Computed values

With optB88-vdW//rev-vdW-DF2, we obtain for CF_ads → C_ads + F_ads on Ru(0001) (N precoverage = 5.9 nm⁻²) (1.02 nm² cell) (remark: the same calculation in rev-vdW-DF2 missed its lab check on clean surfaces' barriers) an activation energy from the adsorbed reactant of 1.51 eV, an Ea of the reverse step, with the products adsorbed apart as the reference of 1.10 eV and a difference in gas-referenced transition-state energy between the covered and clean surfaces (covered − clean) of 1.11 eV. With r2SCAN, we obtain for tetragonal (P42/nmc) HfO2 with Sc on 12.5% of the cation sites and compensating vacancies on 3.12% of the O sites (clamped to the polar phase's (111) plane at 0% biaxial strain, in its own lowest orientation, one quasi-random Hf28Sc4O62 cell) (remark: the same calculation in r2SCAN+rVV10 missed its lab check; the tetragonal cell is distorted, and is tetragonal only on average) an energy relative to the polar orthorhombic Pca2_1 film of 17.0 meV per formula unit. With PBEsol, we obtain for the band of the Si-O stretch of O bonded to Mo and Si (mixed with the antisymmetric Mo-O stretch of O bonded to Mo and Si; the lower in wavenumber of 2 such; one mode per cell) at the reacting site after the step O-H* + O-MoO2Cl* → (O)2MoO2* + HCl (earlier: MoO2Cl2 binds at O-H and loses Cl as HCl) on (OH + H)/Si(100)-(2×1) with one pair on every dimer and all pairs oriented alike along the row (1.2 nm² cell) (remark: the product may have lower forms) a d_avg of the bonds involved in the stretching mode of 1.698 Å. Calculations on the reaction Si-O + HBr → Si-Br + H-O of one molecule with one Si-O bond in borophosphosilicate glass with three B and two P to 14 Si (modelled as Si28B6P4O75) (lowest found in a search over such bonds) with r²SCAN+rVV10 (remark: barely checked against measurements; the glass is a bond-switching model; probably about 0.2 eV too low, to judge by coupled cluster on molecules; a higher saddle may lie on the way) yield a TS energy (relative to the isolated molecule and bare glass) of 0.71 eV. With DD-PBE0 on HSE06 geometries, we obtain for interstitial Ru in alpha-Al2O3 (space group R-3c) (charge -1, spin 1/2, about C1 symmetry, nucleus: Ru with 4 O at 2.01 to 2.52 Å and 3 Al at 2.19 to 2.28 Å, part of the defect and with the most spin) (remark: not checked against measurements; this charge is never the stable one) a ¹⁰¹Ru nuclear quadrupole coupling constant e²qQ/h of -175 MHz. With DD-PBE0 on HSE06 geometries, we obtain for the Zn_Ga–N_O pair in beta-Ga2O3 (space group #12) (charge +3, spin 1/2, on the Ga site with 4 O at a mean 1.84 Å and the O site with 3 Ga at a mean 1.91 Å, about Cs symmetry, nucleus: Ga with 6 O at 1.86 to 2.25 Å, 2.62 Å from the atom with the most spin) (remark: the sign means little, as η is near 1) a ⁶⁹Ga quadrupole coupling constant of -35.3 MHz. With G0W0@ωB97X-D3(BJ)//ωB97X-D3(BJ), we obtain for gaseous Ga(OH)(Me-amd)2 (name: bis(N,N'-dimethylacetamidinato)(hydroxo)gallium) an ionisation energy of occupied level 1, counted from the highest, degenerate levels grouped of 7.8 eV. Calculations on CH3OH* → CH3O* + H* on the Mo/Si-terminated (110) surface of tetragonal MoSi2 with harmonic transition-state theory on rev-vdW-DF2 (remark: this method missed its lab check on barriers) yield a log₁₀ of the forward rate constant kf (s⁻¹) at 200 °C of 4.7, a log₁₀ of the forward rate constant kf (s⁻¹) at 300 °C of 6.1, a log₁₀ of the forward rate constant kf (s⁻¹) at 400 °C of 7.1, a base-10 logarithm of the per-site reverse rate constant in s⁻¹ at 300 °C and unit coverages of 1.2 and a common logarithm of the reaction probability per molecule striking the surface from the gas at 300 °C of -2.9. Calculations on an N atom (in C2H5N; bonded to 2 C, and to 2 Rh of the surface) of the adsorbed product of the step NMe2* → MeN=CH2* + H* (earlier: NMe2 is adsorbed alone) on bare Rh(111) (coverage 1.01 per nm²) with PBEsol ΔSCF on r²SCAN+rVV10 geometries (remark: not checked against measurements; the product may have lower forms) yield a core-level N 1s binding-energy shift (relative to N bonded to H and 2 C in gaseous HNMe2, after adding the adsorbate-free surface's work function) of -1.15 eV. Calculations on an O vacancy with added H near the interface of amorphous HfO2 on amorphous Al2O3 (5.5 Å into the amorphous HfO2 from interface 1) with HSE06 (remark: one site in one model; a metastable level; the passivant doesn't stay bonded at the defect; includes a wider rearrangement of the stack; an unsure charge correction; its depth differs with its charge; this method missed its lab check) yield a thermodynamic transition level ε(+3/+2) relative to the valence band maximum of amorphous HfO2 of 4.42 eV. With HSE06, we obtain for Y_Ti in rutile TiO2 (charge 0, spin 1/2, about C1 symmetry, nucleus: O with 3 Ti at 1.95 to 1.99 Å, 2.73 Å from the atom with the most spin) an a_iso(¹⁷O) of -6.71 MHz, an anisotropic ¹⁷O hyperfine coupling constant b (A∥ = a + 2b) of -4.82 MHz, a spin density integrated over the atom's Voronoi cell of 0.026 electrons, an atomic s spin population ρs (PAW sphere) of 0.001 electrons and a p-orbital spin population in the atom's PAW sphere of 0.024 electrons. Calculations on the reaction Ir(CH2CHCH2)(CH2CCH2)* → Ir(CH2CHCH2)* + CH2CCH2* on Si-terminated IrSi(011) (axes b < a < c) precovered with 15.3 Si per nm² (1.57 nm² cell) with r²SCAN+rVV10//rev-vdW-DF2 (remark: the same calculation in rev-vdW-DF2 missed its lab check on clean surfaces' barriers; the surface itself rearranges; the saddle has no imaginary mode on a rigid slab; the layer is metastable; the saddle is mainly another motion than the bond's breaking) yield an activation energy from the adsorbed reactant of 1.31 eV. With r²SCAN+rVV10, we obtain for the band of the Ir-C stretch of CH3 bonded to Ir (one mode per cell) at the reacting site before the step Me* → CH2* + H* (earlier: Me is adsorbed alone) on Ir(111) with no preadsorbed species (1.0 nm² cell) (remark: not checked against measurements) an infrared intensity I⊥ (per cell, field perpendicular to the surface plane) of 0.1 km/mol. With HSE06, we obtain for the Cu_i–In_Hf pair in monoclinic HfO2 (charge -1, spin 1/2, about C1 symmetry, nucleus: Hf with 7 O at 2.04 to 2.28 Å, 4.36 Å from the atom with the most spin) (remark: hardly checked against measurements for such a metal; this charge is never the stable one; the orbital term is left out, and may be large; the isotropic part lacks core polarization) a Hf-177 isotropic HFCC of 39.5 MHz and a ¹⁷⁷Hf anisotropic hyperfine parameter b (A∥ = a + 2b) of 1.15 MHz. With DD-r²SCAN, we obtain for Co_Ga in zinc-blende GaP (space group #216) (net spin 2 μB at charge 0 and 3 μB at charge -1) (remark: depends on the cell's size; such values missed their lab check) an emission bandwidth at 0 K for electron capture by a center of charge 0 of 0.11 eV and a PL band width W(0 K) for hole capture by the -1 state of 0.10 eV. Calculations on an ordered monolayer of the phosphonic acid C10H6F17O3P (R-PO(OH)2 → RPO3H* + ½ H2, R = 1H,1H,2H,2H-perfluorodecyl) on bare (110)-oriented copper surface (3.72 molecules per nm², 2 per cell) with rev-vdW-DF2 (remark: this kind of calculation missed its lab check) yield a film thickness from the topmost atom of the uncoated substrate to the topmost atom of the monolayer, ignoring hydrogen of 15.6 Å.